Computed values

formula & space group & method & minimum first-shell coordination distance d$_{min}$ of Sc [angstrom] & maximum first-shell Sc–neighbour separation r$_{max}$ [angstrom] \\
\hline
Sc$_{2}$AlIn$_{3}$N$_{6}$ & C2/m & r2SCAN meta-GGA & 2.231 & 2.259 \\
Sc$_{2}$Au$_{2}$O$_{3}$Se$_{3}$ & C2 & DFT (PBEsol) & 1.945 & 1.945 \\
ordered Sc$_{0.125}$Al$_{0.875}$N & Cm & DFT (PBEsol) & 2.036 & 2.066 \\
ordered ScAl$_{0.5}$Ga$_{0.5}$O$_{3}$ & Cm & DFT (PBEsol) & 1.955 & 2.232 \\
InSc$_{2}$BN$_{4}$ & Cm & DFT (PBEsol) & 2.015 & 2.311 \\
Sc8P3I3 & C2/m & DFT (PBE) & 2.580 & 3.311 \\
Sc$_{3}$GaAl$_{2}$N$_{6}$ & Cm & DFT (PBEsol) & 2.028 & 2.162 \\
Sc3In2N5 & C2/m & DFT (PBEsol) & 2.201 & 2.294 \\
ScInNb2O8 & P2 & DFT (PBEsol) & 2.059 & 2.213 \\
Sc2BiFeO6 & Cm & DFT (PBEsol) & 1.946 & 2.095 \\
YSc$_{6}$AlN$_{8}$ & C2/m & DFT (PBE) & 2.176 & 2.314 \\
Sc$_{2}$GaAl$_{3}$N$_{6}$ & Cm & DFT (PBEsol) & 2.130 & 2.239 \\
Sc$_{4}$TiN$_{4}$P & Cm & DFT (PBEsol) & 2.142 & 2.534 \\
ScGaN2 & Cm & DFT-LDA & 2.026 & 2.124 \\
Sc2InN3 & C2/m & DFT (PBEsol) & 2.215 & 2.289 \\
La$_{3}$Sc$_{2}$N$_{5}$ & C2/m & DFT (PBEsol) & 2.211 & 2.635 \\
LaScO$_{3}$ (lanthanum scandate) & C2/m & r2SCAN meta-GGA & 1.998 & 2.204 \\
Sc2In2AlGaN6 & Pm & DFT (PBE) & 2.181 & 2.360 \\
YSc$_{2}$AlN$_{4}$ & P2/m & DFT (PBEsol) & 2.197 & 2.311 \\